We ran r²SCAN ΔSCF on interstitial hydrogen next to substitutional nitrogen on the oxygen site in romarchite (tin monoxide) (charge 0, atom: N with 1 H at 1.03 Å, 3 Sn at 2.18 to 2.19 Å and 2 O at 2.70 Å, part of the defect) (remark: such values missed their lab check) and found that its core-level N 1s binding-energy shift (relative to N on O's site at charge -1) is 1.13 eV, its initial-state part of the N 1s shift (relative to N on O's site at charge -1) is 0.73 eV and its final-state (screening) part of the N 1s shift (relative to N on O's site at charge -1) is 0.40 eV.
When an N atom (bonded to 1 N at 1.43 Å and 2 Si at 1.72 to 1.74 Å; 3.5 Å from the defect's centre; 3.0 Å into the amorphous Si3N4 from the interface) at interstitial O (charge 0; 0.5 Å into the amorphous Si3N4 from the interface) in a stack of Si₃N₄ capped with SiO₂ is calculated with PBEsol ΔSCF on HSE06 geometries (remark: atoms' shifts narrowly missed their lab check; one small model of the interface), the core-level N 1s binding-energy shift (relative to the mean line inside the amorphous Si3N4 without the defect) is 1.03 eV, the initial-state part of the N 1s shift (relative to the mean line inside the amorphous Si3N4 without the defect) is 0.84 eV and the final-state (screening) part of the N 1s shift (relative to the mean line inside the amorphous Si3N4 without the defect) is 0.19 eV.
When an N atom (in C4H13N2Si; bonded to 2 H and Si; accepting an H bond from N) of the adsorbed product of the step N-SiH2(NHtBu)* + NH2 → N-SiH(NH2)(NHtBu)* + H (earlier: SiH2(NHtBu)2 binds at N-H and loses NHtBu as tBuNH2) on β-Si₃N₄(0001) surface with 6.0 NH₂ and 6.0 NH groups per nm² (surface coverage 0.67 nm⁻²) is calculated with PBEsol ΔSCF on r²SCAN+rVV10 geometries (remark: not checked against measurements; the product may have lower forms), the core-level N 1s binding-energy shift (relative to N bonded to H, C and Si in gaseous SiH2(NHtBu)2) is -0.90 eV.
We ran r²SCAN ΔSCF on r²SCAN+rVV10 geometries on an N atom (bonded to H and 2 C, and to Zr of the surface) of intact adsorbed HNMe2 on bare m-ZrO₂(1̄11) surface (surface coverage 0.75 nm⁻²) (remark: not checked against measurements) and found that its core-level N 1s binding-energy shift (relative to N bonded to H and 2 C in gaseous HNMe2) is 0.20 eV, its initial-state part of the N 1s shift (relative to N bonded to H and 2 C in gaseous HNMe2) is 1.91 eV and its final-state (screening) part of the N 1s shift (relative to N bonded to H and 2 C in gaseous HNMe2) is -1.71 eV.
When an N atom (bonded to 1 Si at 1.83 Å and 3 Ga at 1.93 to 1.96 Å; 3.1 Å from the defect's centre; 0.7 Å into the GaN from the interface at the N face (000-1) of GaN) at an N dangling bond (backed by three Ga) with O in place of the N (charge 0; 1.1 Å into the GaN from the interface at the N face (000-1) of GaN) in a stack of SiO₂ on polar-face GaN is calculated with PBEsol ΔSCF on HSE06 geometries (remark: atoms' shifts narrowly missed their lab check; one small model of the interface), the core-level N 1s binding-energy shift (relative to the mean line inside the GaN without the defect) is 0.24 eV, the initial-state part of the N 1s shift (relative to the mean line inside the GaN without the defect) is -0.11 eV and the final-state (screening) part of the N 1s shift (relative to the mean line inside the GaN without the defect) is 0.35 eV.
We ran r²SCAN ΔSCF on r²SCAN+rVV10 geometries on an N atom (bonded to H and 2 C, and to Hf of the surface; donating an H bond to F) of intact adsorbed HNMe2 on amorphous HfO2 with 6.7 F per nm² (coverage 0.84 per nm²) (remark: not checked against measurements; one small patch, and a learned potential made the glass; the surface is metastable, as it has a lower form; a bond of the surface opens) and found that its core-level N 1s binding-energy shift (relative to N bonded to H and 2 C in gaseous HNMe2) is 0.92 eV, its initial-state part of the N 1s shift (relative to N bonded to H and 2 C in gaseous HNMe2) is 2.42 eV and its final-state (screening) part of the N 1s shift (relative to N bonded to H and 2 C in gaseous HNMe2) is -1.50 eV.
We ran PBEsol ΔSCF on HSE06 geometries on an N atom (bonded to 2 Si at 1.66 to 1.67 Å with an angle of 128°; 2.5 Å from the defect's centre; 0.3 Å into the amorphous Si3N4 from the interface) at interstitial H (charge -1; 0.8 Å into the Si from the interface) in a stack of Si₃N₄ layer on the (001) surface of silicon (remark: atoms' shifts narrowly missed their lab check; one small model of the interface) and found that its core-level N 1s binding-energy shift (relative to the same atom without the defect) is -1.98 eV, its initial-state part of the N 1s shift (relative to the same atom without the defect) is -2.04 eV and its final-state (screening) part of the N 1s shift (relative to the same atom without the defect) is 0.06 eV.
When an N atom (bonded to 2 C and Hf; accepting an H bond from N; one of 3 alike) of intact adsorbed Hf(NMe2)4 on (101̄0)-oriented AlN whose outermost Al atoms each carry one NH₂ and whose outermost N atoms each carry one H (surface coverage 1.08 nm⁻²) is calculated with r²SCAN ΔSCF on r²SCAN+rVV10 geometries (remark: not checked against measurements), the core-level N 1s binding-energy shift (relative to N bonded to 2 C and Hf in gaseous Hf(NMe2)4) is -1.44 eV, the initial-state part of the N 1s shift (relative to N bonded to 2 C and Hf in gaseous Hf(NMe2)4) is -0.52 eV and the final-state (screening) part of the N 1s shift (relative to N bonded to 2 C and Hf in gaseous Hf(NMe2)4) is -0.92 eV.
We ran HSE06 ΔSCF on r²SCAN+rVV10 geometries on an N atom (bonded to H, C and Si, and to Ga of the surface) of intact adsorbed SiH2(NHtBu)2 on amorphous InGaZnO₄ with 6.9 OH groups/nm² (surface coverage 0.43 nm⁻²) (remark: not checked against measurements; one small patch, and a learned potential made the glass; the surface is metastable, as it has a lower form; a bond of the surface opens) and found that its core-level N 1s binding-energy shift (relative to N bonded to H, C and Si in gaseous SiH2(NHtBu)2) is 0.18 eV.
When an N atom (bonded to 1 H at 1.01 Å, 1 Al at 1.91 Å and 2 Ga at 1.97 Å; bonded to the added H; 1.3 Å into the Al0.25Ga0.75N from the interface at the N face (000-1) of GaN) at interstitial H (charge +1; 2.3 Å into the Al0.25Ga0.75N from the interface at the N face (000-1) of GaN) in a stack of pseudomorphic Al₀.₂₅Ga₀.₇₅N/GaN(0001) is calculated with r²SCAN ΔSCF on HSE06 geometries (remark: atoms' shifts narrowly missed their lab check; one small model of the interface; the alloy is an ordered stand-in; includes this model's interface dipole), the core-level N 1s binding-energy shift (relative to the mean line inside the GaN without the defect) is 1.21 eV.
When an N atom (in H3N2; bonded to H and N, and to 2 Cu of the surface) of the adsorbed product of the step N2H4 → NHNH2* + H* (N2H4 dissociates at a bond to H) on bare Cu(100) surface (surface coverage 0.99 nm⁻²) is calculated with RPBE ΔSCF on r²SCAN+rVV10 geometries (remark: not checked against measurements; the product may have lower forms), the core-level N 1s binding-energy shift (relative to N bonded to 2 H and N in gaseous N2H4, after adding the adsorbate-free surface's work function) is -2.81 eV.
When an N atom (in C7H12HfNO2; bonded to 2 C and Hf; accepting an H bond from O) of the adsorbed product of the step O-Hf(C5H5)(NMe2)2* + H2O2 → O-Hf(C5H5)(NMe2)(OOH)* + HNMe2 (earlier: HfCp(NMe2)3 binds at O-H and loses NMe2 as HNMe2) on α-cristobalite SiO2(101) with 4.9 single silanols per nm² (coverage 0.61 per nm²) is calculated with HSE06 ΔSCF on r²SCAN+rVV10 geometries (remark: not checked against measurements; the product may have lower forms), the core-level N 1s binding-energy shift (relative to N bonded to 2 C and Hf in gaseous HfCp(NMe2)3, a mean over 3 such atoms) is 0.39 eV.
When an N atom (bonded to 2 C and Zr) of intact adsorbed ZrCp(NMe2)3 on clean NiSi(010) surface (indexed in Pnma with b as the shortest axis) (surface coverage 0.44 nm⁻²) is calculated with PBEsol ΔSCF on r²SCAN+rVV10 geometries (remark: not checked against measurements; the thin slab distorts; the surface is metastable, as it has a lower form; partly dissociated, with a bond stretched by over 18%), the core-level N 1s binding-energy shift (relative to N bonded to 2 C and Zr in gaseous ZrCp(NMe2)3, a mean over 3 such atoms, after adding the adsorbate-free surface's work function) is -0.06 eV.
We ran r²SCAN ΔSCF on r²SCAN+rVV10 geometries on an N atom (bonded to 2 C and Hf; one of 2 alike) of intact adsorbed Hf(NMe2)4 on pristine Si₀.₅Ge₀.₅(100) with buckled dimers in a p(2×2) arrangement (surface coverage 0.82 nm⁻²) (remark: not checked against measurements; one random arrangement of the alloy; a bond of the surface opens) and found that its core-level N 1s binding-energy shift (relative to N bonded to 2 C and Hf in gaseous Hf(NMe2)4) is 0.02 eV, its initial-state part of the N 1s shift (relative to N bonded to 2 C and Hf in gaseous Hf(NMe2)4) is 1.59 eV and its final-state (screening) part of the N 1s shift (relative to N bonded to 2 C and Hf in gaseous Hf(NMe2)4) is -1.57 eV.
We ran HSE06 ΔSCF on an N atom (bonded to 1 Al at 1.89 Å and 3 Ga at 1.95 to 1.97 Å; 3.9 Å from the defect's centre; 6.1 Å into the Al0.25Ga0.75N from the interface at the N face (000-1) of Al0.25Ga0.75N) at interstitial H (charge -1; 4.8 Å into the Al0.25Ga0.75N from the interface at the N face (000-1) of Al0.25Ga0.75N) in a stack of Al₂O₃ film on the Al₀.₂₅Ga₀.₇₅N(0001) substrate (remark: atoms' shifts narrowly missed their lab check; one small model of the interface; the glass has partly ordered) and found that its core-level N 1s binding-energy shift (relative to the mean line inside the Al0.25Ga0.75N without the defect) is -0.30 eV.
When interstitial fluorine next to substitutional scandium on the gallium site in GaN (gallium nitride) (charge -1, atom: N with 3 Ga at 1.90 to 1.97 Å and 1 Sc at 2.11 Å, 2.1 Å from the defect) is calculated with HSE06 ΔSCF on r²SCAN geometries (remark: such values missed their lab check), the core-level N 1s binding-energy shift (relative to the perfect crystal) is -1.13 eV.
We ran PBEsol ΔSCF on HSE06 geometries on an N atom (bonded to 1 Ge at 1.81 Å and 3 Ga at 1.98 to 2.13 Å; bonded to the added Ge; 1.5 Å into the GaN from the interface at the Ga face (0001) of GaN) at a Ga dangling bond (backed by three N) with Ge in place of the Ga (charge +2; 1.3 Å into the GaN from the interface at the Ga face (0001) of GaN) in a stack of Al₂SiO₅ film on the GaN(0001) substrate (remark: atoms' shifts narrowly missed their lab check; one small model of the interface) and found that its core-level N 1s binding-energy shift (relative to the mean line inside the GaN without the defect) is 1.83 eV, its initial-state part of the N 1s shift (relative to the mean line inside the GaN without the defect) is 1.93 eV and its final-state (screening) part of the N 1s shift (relative to the mean line inside the GaN without the defect) is -0.10 eV.
When an N atom (in a molecule with no bond to the surface; bonded to C and N; accepting an H bond from O) of intact adsorbed 1,2,4-triazole on Si(100)-(2×1), with one OH and one H on each dimer, and every OH on the same side of the row (coverage 0.85 per nm²) is calculated with r²SCAN ΔSCF on r²SCAN+rVV10 geometries (remark: not checked against measurements; the surface is metastable, as it has a lower form), the core-level N 1s binding-energy shift (relative to N bonded to C and N in gaseous triazole) is -1.15 eV, the initial-state part of the N 1s shift (relative to N bonded to C and N in gaseous triazole) is 0.37 eV and the final-state (screening) part of the N 1s shift (relative to N bonded to C and N in gaseous triazole) is -1.52 eV.
When N on B's site next to O on N's site in h-BN [P63/mmc] (at the measured lattice, charge -1, atom: N with 2 N at 1.46 to 1.47 Å, part of the defect) is calculated with r²SCAN ΔSCF (remark: such values missed their lab check), the core-level N 1s binding-energy shift (relative to the perfect crystal) is -2.04 eV, the initial-state part of the N 1s shift (relative to the perfect crystal) is -1.51 eV and the final-state (screening) part of the N 1s shift (relative to the perfect crystal) is -0.53 eV.
When an N atom (in C2H6N; bonded to 2 C, and to Ti of the surface) of reacted Ta(NMe2)5 (split into C8H24N4Ta (on Si and Ti) and C2H6N (on Ti)) on clean (001)-oriented C54 TiSi₂ surface (surface coverage 0.64 nm⁻²) is calculated with r²SCAN ΔSCF on r²SCAN+rVV10 geometries (remark: not checked against measurements; the thin slab distorts; the surface is metastable, as it has a lower form; other products may be lower), the core-level N 1s binding-energy shift (relative to N bonded to 2 C and Ta in gaseous Ta(NMe2)5, a mean over 5 such atoms, after adding the adsorbate-free surface's work function) is -1.48 eV, the initial-state part of the N 1s shift (relative to N bonded to 2 C and Ta in gaseous Ta(NMe2)5, a mean over 5 such atoms, after adding the adsorbate-free surface's work function) is 0.73 eV and the final-state (screening) part of the N 1s shift (relative to N bonded to 2 C and Ta in gaseous Ta(NMe2)5, a mean over 5 such atoms, after adding the adsorbate-free surface's work function) is -2.21 eV.
We ran PBEsol ΔSCF on r²SCAN geometries on substitutional tungsten on the molybdenum site next to substitutional nitrogen on the sulfur site in molybdenite (molybdenum disulfide) [P6₃/mmc] (2H polytype, at the measured lattice, charge -1, atom: N with 1 W at 2.01 Å and 2 Mo at 2.03 Å, part of the defect) (remark: such values missed their lab check) and found that its core-level N 1s binding-energy shift (relative to N on S's site at charge -1) is 0.01 eV.
We ran HSE06 ΔSCF on r²SCAN+rVV10 geometries on an N atom (in C11H24N3Zr; bonded to 2 C and Zr; N-C 1.44 to 1.45 Å, N-Zr 2.11 Å) of reacted ZrCp(NMe2)3 (turned into C11H24N3Zr (with H from the slab, on O)) on hydroxylated (001) face of anatase-phase TiO₂ bearing 4.7 terminal OH groups per square nanometer (surface coverage 0.78 nm⁻²) (remark: not checked against measurements; the real surface's full reconstruction is left out; other products may be lower) and found that its core-level N 1s binding-energy shift (relative to N bonded to 2 C and Zr in gaseous ZrCp(NMe2)3, a mean over 3 such atoms) is -0.34 eV.
We ran r²SCAN ΔSCF on r²SCAN+rVV10 geometries on an N atom (in C3CoNO4; bonded to O and Co, and to Ir of the surface) of reacted Co(CO)3(NO) (split into C2CoNO3 (on Ir) and CO (on Ir and O)) on Ir(111)-(2×2) with 0.25 ML of O in fcc sites (surface coverage 0.98 nm⁻²) (remark: not checked against measurements; other products may be lower) and found that its core-level N 1s binding-energy shift (relative to N bonded to O and Co in gaseous Co(CO)3(NO), after adding the adsorbate-free surface's work function) is -2.78 eV, its initial-state part of the N 1s shift (relative to N bonded to O and Co in gaseous Co(CO)3(NO), after adding the adsorbate-free surface's work function) is 0.24 eV and its final-state (screening) part of the N 1s shift (relative to N bonded to O and Co in gaseous Co(CO)3(NO), after adding the adsorbate-free surface's work function) is -3.02 eV.
We ran r²SCAN ΔSCF on HSE06 geometries on an N atom (bonded to 3 Si at 1.69 to 1.75 Å; 4.0 Å from the defect's centre; 0.4 Å into the amorphous Si4O5N2 from the interface) at a regular Si-Si bond with added 2 H (charge 0; 1.0 Å into the Si from the interface) in a stack of Si₄O₅N₂ layer on the (001) surface of silicon (remark: atoms' shifts narrowly missed their lab check; one small model of the interface; a bond of the stack has broken) and found that its core-level N 1s binding-energy shift (relative to the same atom without the defect) is -0.03 eV.